Simulation summary

[r2SCAN with HSE06 band edges] beta-La2WO6 (P212121), W on La's site, site 4a at 0.07 0.08 0.92 (remark: further charges may be stable): (+3/+1) thermodynamic transition level above the valence band edge = 3.61 eV, (+3/+1) thermodynamic transition level below the conduction band edge = 1.13 eV, (+1/0) thermodynamic transition level above the valence band edge = 3.64 eV, (+1/0) thermodynamic transition level below the conduction band edge = 1.11 eV, (0/-2) thermodynamic transition level above the valence band edge = 3.75 eV, (0/-2) thermodynamic transition level below the conduction band edge = 0.99 eV
[r2SCAN with HSE06 band edges] Lu2Si2O7 (C2/m), interstitial O (remark: further charges may be stable): (+2/+1) thermodynamic transition level above the valence band edge = 0.42 eV
[DD-RSH-CAM] LiBaAs (P-6m2), point defect Va_As (remark: further charges may be stable): (+3/+2) thermodynamic transition level above the valence band edge = 0.10 eV, (+3/+2) thermodynamic transition level below the conduction band edge = 1.24 eV, (+2/+1) thermodynamic transition level above the valence band edge = 0.76 eV, (+2/+1) thermodynamic transition level below the conduction band edge = 0.58 eV, (+1/0) thermodynamic transition level above the valence band edge = 1.34 eV, (+1/0) thermodynamic transition level below the conduction band edge = 0.00 eV
[HSE] amorphous SnO2, Mn on Sn's site, mean over sites (remark: this method failed its lab check; a learned potential made the glass): (0/-1) thermodynamic transition level above the valence band edge = 1.95 eV, (0/-1) thermodynamic transition level below the conduction band edge = 0.36 eV
[HSE] Ag₂GeTeS₂ (Imm2), point defect N_S: (0/-1) thermodynamic transition level above the valence band edge = 0.23 eV, (0/-1) thermodynamic transition level below the conduction band edge = 0.75 eV
[r2SCAN with HSE06 band edges] RbZr₂(PO₄)₃ (R-3c), point defect Nb_Zr: (+1/0) thermodynamic transition level above the valence band edge = 3.97 eV, (+1/0) thermodynamic transition level below the conduction band edge = 2.35 eV, (0/-1) thermodynamic transition level above the valence band edge = 5.02 eV, (0/-1) thermodynamic transition level below the conduction band edge = 1.30 eV, (-1/-2) thermodynamic transition level above the valence band edge = 6.27 eV, (-1/-2) thermodynamic transition level below the conduction band edge = 0.06 eV
[r2SCAN with HSE06 band edges] M'-YTaO₄ (P2/c), point defect W_Ta: (+1/0) thermodynamic transition level above the valence band edge = 3.96 eV, (+1/0) thermodynamic transition level below the conduction band edge = 1.71 eV, (0/-1) thermodynamic transition level above the valence band edge = 4.80 eV, (0/-1) thermodynamic transition level below the conduction band edge = 0.87 eV, (-1/-3) thermodynamic transition level above the valence band edge = 5.53 eV, (-1/-3) thermodynamic transition level below the conduction band edge = 0.15 eV
[DD-RSH-CAM] Ge2SeS (Pmc21), interstitial H: (+1/-1) thermodynamic transition level above the valence band edge = 0.83 eV, (+1/-1) thermodynamic transition level below the conduction band edge = 0.68 eV
[HSE] BeZnGe₂As₄ (I-4), point defect Fe_Zn: (0/-1) thermodynamic transition level above the valence band edge = 1.16 eV, (0/-1) thermodynamic transition level below the conduction band edge = 0.15 eV
[DD-RSH-CAM] Li₂MgSi (P-43m), point defect Hᵢ (remark: further charges may be stable): (+1/-1) thermodynamic transition level above the valence band edge = 0.07 eV, (+1/-1) thermodynamic transition level below the conduction band edge = 0.37 eV
[r2SCAN with HSE06 band edges] TbBi2O4Br (P4/mmm), Fe on Tb's site (remark: 4f levels left out): (+1/0) thermodynamic transition level above the valence band edge = 0.49 eV, (0/-1) thermodynamic transition level below the conduction band edge = 0.04 eV
[r2SCAN with HSE06 band edges] LiMg₄Os₂H₁₃ (P6₃/mmc), point defect Osᵢ (remark: further charges may be stable): (0/-2) thermodynamic transition level above the valence band edge = 2.87 eV, (0/-2) thermodynamic transition level below the conduction band edge = 1.72 eV
[r2SCAN with HSE06 band edges] LaVO4 (P21/c), V on La's site: (+3/+2) thermodynamic transition level above the valence band edge = 0.45 eV, (+3/+2) thermodynamic transition level below the conduction band edge = 4.70 eV, (+2/+1) thermodynamic transition level above the valence band edge = 2.55 eV, (+2/+1) thermodynamic transition level below the conduction band edge = 2.60 eV, (+1/0) thermodynamic transition level above the valence band edge = 2.59 eV, (+1/0) thermodynamic transition level below the conduction band edge = 2.56 eV
[r2SCAN with HSE06 band edges] Sr₂GaNbO₆ (I4/m), point defect Fe_Nb (remark: further charges may be stable): (-1/-2) thermodynamic transition level above the valence band edge = 2.21 eV, (-1/-2) thermodynamic transition level below the conduction band edge = 2.75 eV
[r2SCAN with HSE06 band edges] TiGe₂O₆ (C2/c), point defect Al_Ge: (0/-1) thermodynamic transition level above the valence band edge = 1.56 eV, (0/-1) thermodynamic transition level below the conduction band edge = 3.56 eV
[r2SCAN with HSE06 band edges] xenotime YPO4 (I41/amd), C on O's site (remark: further charges may be stable): (+4/+2) thermodynamic transition level above the valence band edge = 1.21 eV, (+4/+2) thermodynamic transition level below the conduction band edge = 6.61 eV
[HSE] Ge3TeSe2 (P3m1), F on Te's site: (+1/-1) thermodynamic transition level above the valence band edge = 0.49 eV, (+1/-1) thermodynamic transition level below the conduction band edge = 0.21 eV
[HSE] beta-Ga2O3 (C2/m), Sn on Ga's site next to a vacancy of O (remark: Sn_Ga–v_O(+3) is lower with its parts further apart): (+3/+1) thermodynamic transition level above the valence band edge = 1.92 eV, (+3/+1) thermodynamic transition level below the conduction band edge = 2.28 eV
[HSE] Ba3W2O9 (R-3m), Ba vacancy, site 6c at 0 0 0.21 (remark: By its imaginary polar vibration the perfect crystal would distort at 0 K, and these numbers are for the undistorted form): (+2/+1) thermodynamic transition level above the valence band edge = 1.09 eV, (+2/+1) thermodynamic transition level below the conduction band edge = 3.04 eV
[DD-RSH-CAM] AlSb, point defect Ti_Al: (0/-1) thermodynamic transition level above the valence band edge = 0.88 eV, (0/-1) thermodynamic transition level below the conduction band edge = 0.92 eV
[HSE] SrCa₂BiN (P4/mmm), point defect Va_Bi (remark: further charges may be stable): (+2/+1) thermodynamic transition level above the valence band edge = 0.09 eV, (+2/+1) thermodynamic transition level below the conduction band edge = 0.74 eV, (+1/0) thermodynamic transition level above the valence band edge = 0.83 eV, (+1/0) thermodynamic transition level below the conduction band edge = 0.00 eV
[HSE] BaCa₂(CO₃)₂F₂ (Cmcm), point defect Va_Ba (remark: further charges may be stable): (0/-1) thermodynamic transition level above the valence band edge = 0.34 eV, (0/-1) thermodynamic transition level below the conduction band edge = 6.44 eV
[HSE] a-Si₄N₂O₅, point defect C_N, mean over sites (remark: this method failed its lab check in oxides; a learned potential made the glass; HSE06 spreads holes too much in silica): (+1/0) thermodynamic transition level above the valence band edge = 0.53 eV, (+1/0) thermodynamic transition level below the conduction band edge = 4.92 eV, (0/-1) thermodynamic transition level above the valence band edge = 2.60 eV, (0/-1) thermodynamic transition level below the conduction band edge = 2.86 eV
[HSE] La3CuGeSe7 (P63), Ge vacancy: (+1/0) thermodynamic transition level above the valence band edge = 0.77 eV, (+1/0) thermodynamic transition level below the conduction band edge = 1.38 eV